Calculated properties

r²SCAN+rVV10 predicts that a superlattice of alternating (111) layers of perovskite CaTiO$_3$ and CaHfO$_3$ (period: 1 + 1 cation planes, stress: zero, space group: P21/c) (remark: not checked against measurements) has an ECoN(Hf) of 6, a maximum hafnium offset with respect to its site in the ideal structure of 0.00 Å, an average Ti–ligand bond length of 1.964 Å, a length of the shortest bond to any titanium atom of 1.961 Å, an ECoN(Ti) of 6 and a maximum titanium offset with respect to its site in the ideal structure of 0.00 Å.
r²SCAN+rVV10 gives antipolar orthorhombic Pbca Hf$_{0.5}$Zr$_{0.5}$O$_2$ (epitaxial constraint: polar phase (011), biaxial strain -1%, orientation of lowest energy for this phase, 1 SQS, Hf$_{16}$Zr$_{16}$O$_{64}$) an ECN of Hf of 6.9, a mean bond distance of Hf to its bonded neighbours of 2.130 Å, an ECN of Zr of 6.8, a mean bond distance of Zr to its bonded neighbours of 2.142 Å, an ECN of O of 3.5 and a mean bond distance of O to its bonded neighbours of 2.134 Å.